First-principles data

1. Si2BGe (C2/m, No. 12): MS1 (remark: doubtful: a label or description may not fit the structure that was computed) D(E) averaged from about 0.2 eV below to about 0.2 eV above EF 0.409 states/eV per atom
2. MnAgS2 (P63/mmc, No. 194): DFT-LDA D(E) averaged from about 0.2 eV below to about 0.2 eV above EF 0.379 states/eV per atom, spin polarization near the Fermi level -63.43 %, maximum local spin moment 1.944 Bohr magnetons
3. Pt3CuGe6 (R-3m), +1% uniaxial strain along [0001]: TPSS D(E) averaged from about 0.2 eV below to about 0.2 eV above EF 0.343 states/eV per atom
4. ZnCu4Hf (F-43m, No. 216), -1.5% uniaxial deformation along [110]: AM05 D(E) averaged from about 0.2 eV below to about 0.2 eV above EF 0.196 states/eV per atom
5. ScLaSb (I4/mmm, No. 139): HSE D(E) averaged from about 0.2 eV below to about 0.2 eV above EF 0.930 states/eV per atom
6. D019 Ir3W (P63/mmc, No. 194), -1.6% biaxial strain parallel to (11-20): GGA-PBEsol D(E) averaged from about 0.2 eV below to about 0.2 eV above EF 0.514 states/eV per atom, strain energy Es 18.77 meV/atom, mean biaxial stress (tension positive) -13.34 GPa
7. L10 NiFe (P4/mmm), +3.38% shear strain between [001] and [100]: SCAN+rVV10 D(E) averaged from about 0.2 eV below to about 0.2 eV above EF 0.574 states/eV per atom, mean carrier speed at the Fermi energy 5.440 10⁵ m/s, spin polarization near the Fermi level -54.27 %, maximum local spin moment 2.863 Bohr magnetons, strain energy Es 4.661 meV/atom, shearing stress 4.259 GPa [lab value: unstrained Fe0.5Ni0.5 (alloy, Fm-3m): ordered moment = 2.6 μB (for Fe, neutron diffraction and magnetometry)]
8. GaPt2Mg4Ge (P-6m2, No. 187): HSE D(E) averaged from about 0.2 eV below to about 0.2 eV above EF 0.129 states/eV per atom
9. Al4PtCoRh2 (R-3m, No. 166): HISS D(E) averaged from about 0.2 eV below to about 0.2 eV above EF 0.133 states/eV per atom, spin polarization near the Fermi level 27.51 %, maximum local spin moment 1.684 Bohr magnetons
10. RuPt3 (Pm-3m): r²SCAN D(E) averaged from about 0.2 eV below to about 0.2 eV above EF 1.460 states/eV per atom, mean carrier speed at the Fermi energy 3.451 10⁵ m/s, GH 111.4 GPa, isotropic Young's modulus in the Voigt–Reuss–Hill (VRH) scheme 296.1 GPa, elastic stiffness coefficient c11 396.2 GPa, elastic stiffness coefficient c12 234.6 GPa
11. W2ZrC2 (Immm, No. 71): GGA-PBEsol D(E) averaged from about 0.2 eV below to about 0.2 eV above EF 0.500 states/eV per atom, GH 122.5 GPa, isotropic Young's modulus in the Voigt–Reuss–Hill (VRH) scheme 310.0 GPa, isotropic Poisson ratio (VRH) 0.265, isotropic aggregate VP 5.600 km s⁻¹, S-wave velocity of the polycrystalline material 3.165 km s⁻¹
12. In2Pd4LuMg (R-3m, No. 166), +1.5% [0001] uniaxial strain, lateral dimensions fixed: GGA-PBEsol D(E) averaged from about 0.2 eV below to about 0.2 eV above EF 0.376 states/eV per atom, strain energy Es 2.373 meV/atom, axial stress under uniaxial loading (tensile positive) 2.893 GPa
13. VS2 (vanadium disulfide) (P-3m1, No. 164), cell parameters taken from SeS2: LDA+SOC D(E) averaged from about 0.2 eV below to about 0.2 eV above EF 0.843 states/eV per atom, maximum local spin moment 1.088 Bohr magnetons, maximum absolute local orbital moment 0.014 Bohr magnetons
14. Co2AgAl (P4/mmm): GGA-PBEsol D(E) averaged from about 0.2 eV below to about 0.2 eV above EF 1.202 states/eV per atom, mean carrier speed at the Fermi energy 1.874 10⁵ m/s, spin polarization near the Fermi level -77.72 %, maximum local spin moment 1.096 Bohr magnetons
15. Au2AgIn (I4/mmm): rSCAN D(E) averaged from about 0.2 eV below to about 0.2 eV above EF 0.274 states/eV per atom, mean carrier speed at the Fermi energy 13.88 10⁵ m/s
16. SrSiS3 (Pm-3m, No. 221): DFT-LDA D(E) averaged from about 0.2 eV below to about 0.2 eV above EF 0.371 states/eV per atom
17. Ni4Zr3 (I4/mmm, No. 139): r2SCAN+rVV10 D(E) averaged from about 0.2 eV below to about 0.2 eV above EF 0.821 states/eV per atom
18. B2 VRu (Pm-3m): SCAN D(E) averaged from about 0.2 eV below to about 0.2 eV above EF 1.501 states/eV per atom, mean carrier speed at the Fermi energy 3.332 10⁵ m/s
19. Ca3In2Ge4 (C2/m): WC D(E) averaged from about 0.2 eV below to about 0.2 eV above EF 0.234 states/eV per atom
20. Cu5AgNi2 (C2/m, No. 12), -2% biaxial strain parallel to (010): HISS D(E) averaged from about 0.2 eV below to about 0.2 eV above EF 0.223 states/eV per atom, spin polarization near the Fermi level -8.14 %, maximum local spin moment 0.937 Bohr magnetons
21. Ga2Co2Yb (I4/mmm, No. 139), -2% biaxial strain parallel to (001): r²SCAN (remark: doubtful: the average over energy may be far from the value at the Fermi level itself, and can even change the other way) D(E) averaged from about 0.2 eV below to about 0.2 eV above EF 1.861 states/eV per atom
22. TaMo2TiSi4 (Pmm2, No. 25): HSE (remark: doubtful) D(E) averaged from about 0.2 eV below to about 0.2 eV above EF 0.265 states/eV per atom
23. AlZnBa2 (Imm2, No. 44): HSE (remark: doubtful) D(E) averaged from about 0.2 eV below to about 0.2 eV above EF 0.492 states/eV per atom
24. AuMo2 (I4/mmm, No. 139): r²SCAN D(E) averaged from about 0.2 eV below to about 0.2 eV above EF 0.669 states/eV per atom, mean carrier speed at the Fermi energy 5.717 10⁵ m/s
25. PtRu2 (P-3m1, No. 164), under 20 GPa: BEEF-vdW D(E) averaged from about 0.2 eV below to about 0.2 eV above EF 1.129 states/eV per atom, spin polarization near the Fermi level -10.63 %, maximum local spin moment 1.272 Bohr magnetons
26. V2Se (P4/nmm, No. 129): TASK D(E) averaged from about 0.2 eV below to about 0.2 eV above EF 0.677 states/eV per atom
27. Ni2Ge (dinickel germanide) (P4/nmm, No. 129): DFT-LDA D(E) averaged from about 0.2 eV below to about 0.2 eV above EF 0.266 states/eV per atom
28. PuGa2 (P6/mmm), +0.75% biaxial strain in the (11-20) plane: GGA-PBEsol D(E) averaged from about 0.2 eV below to about 0.2 eV above EF 2.079 states/eV per atom, mean carrier speed at the Fermi energy 1.383 10⁵ m/s, spin polarization near the Fermi level 70.25 %, maximum local spin moment 5.229 Bohr magnetons, strain energy Es 0.593 meV/atom, mean biaxial stress (tension positive) 1.027 GPa
29. CuPdPTe2 (Cmc21, No. 36): r²SCAN D(E) averaged from about 0.2 eV below to about 0.2 eV above EF 0.325 states/eV per atom
30. Ga3AlN2As2 (Pm), -1% biaxial strain in the (001) plane: MS0 D(E) averaged from about 0.2 eV below to about 0.2 eV above EF 0.026 states/eV per atom
31. Rh2CoFe5 (I4/mmm, No. 139), -1.5% biaxial strain parallel to (001): DFT-LDA D(E) averaged from about 0.2 eV below to about 0.2 eV above EF 0.955 states/eV per atom, spin polarization near the Fermi level -39.34 %, maximum local spin moment 2.760 Bohr magnetons, strain energy Es 4.400 meV/atom, mean biaxial stress (tension positive) -3.628 GPa
32. RhMo (P4/mmm, No. 123), ε_biax = -2.4% in the (001) plane, all other strains zero: LAK D(E) averaged from about 0.2 eV below to about 0.2 eV above EF 0.468 states/eV per atom, mean carrier speed at the Fermi energy 8.089 10⁵ m/s